Calculated properties

Task: estimate the ωB97M(2) with measured sublimation enthalpies and rev-vdW-DF2's formation energy of the solid result for the reaction Rh(CH2CHCH2)(CO)2(g) + 2 Al(CH3)2Cl(g) → RhAl(s) + Al(CH3)Cl2(g) + CH3CHCH2(g) + 3/2 C2H2(g) + 2 CO(g) + 5/2 H2(g) (remark: the same calculation in ωB97M-V missed its lab check).
Answer: ΔH_rxn(298 K) 2.60 eV

Q: What does ωB97M-V with measured sublimation enthalpies and rev-vdW-DF2's formation energy of the solid give for the reaction 1/2 [RhCl(CO)2]2(g) + 4/3 SiH3CH3(g) → RhSi(s) + 1/3 SiHCl3(g) + 2 CO(g) + 11/6 H2(g) + 4/3 CH3(g) (remark: this method missed its lab check)?
A: The ΔH_rxn(298 K) is 0.81 eV.

Q: What does ωB97M(2) with measured sublimation enthalpies give for the reaction Ta((CH3)3CN)(N(CH3)2)3(g) → Ta(s) + CH3C(CH2)CH3(g) + 3 CH3NCH2(g) + 2 H2(g) + 1/2 N2(g) (remark: the same calculation in ωB97M-V missed its lab check)?
A: The ΔH_rxn(298 K) is 5.37 eV.

Q: What does ωB97M(2) with measured sublimation enthalpies and rev-vdW-DF2's formation energy of the solid give for the reaction TiBr₄(g) + 8 SiH₃Cl(g) → TiSi₂(s) + 2 SiBr₂(g) + 4 SiCl₂(g) + 12 H₂(g) (remark: the same calculation in ωB97M-V missed its lab check)?
A: The ΔH_rxn(298 K) is 8.06 eV.

Task: estimate the ωB97M(2) with measured sublimation enthalpies result for the reaction Rh(C2H4)2Cp(g) + 18 H2O(g) → Rh(s) + 9 CO2(g) + 49/2 H2(g) (remark: the same calculation in ωB97M-V missed its lab check).
Answer: ΔH_rxn(298 K) 6.20 eV

Task: estimate the ωB97M-V with measured sublimation enthalpies and rev-vdW-DF2's formation energy of the solid result for the reaction Ta(CH3O)5(g) + 4 [AlCl3]2(g) + 7 H2(g) → Al3Ta(s) + 5 Al(CH3O)Cl2(g) + 14 HCl(g) (remark: this method missed its lab check).
Answer: ΔH_rxn(298 K) 17.97 eV

Q: What does ωB97M-V with measured sublimation enthalpies and rev-vdW-DF2's formation energy of the solid give for the reaction 3 Ir(acac)3(g) + 7/2 H2(g) + 5 SiH4(g) → Ir3Si5(s) + 9 CH3CHCH2(g) + 9 CH2CO(g) + 9 H2O(g) (acac: acetylacetonate) (remark: this method missed its lab check)?
A: The ΔH_rxn(298 K) is 1.81 eV.

Q: What does ωB97M-V with measured sublimation enthalpies and rev-vdW-DF2's formation energy of the solid give for the reaction Ni(dmap)2(g) + SiH4(g) → NiSi(s) + 2 CH3N(CH3)CH2C(CH3)O(g) + 3 H2(g) (dmap: 1-dimethylamino-2-propoxide) (remark: this method missed its lab check)?
A: The ΔH_rxn(298 K) is -0.51 eV.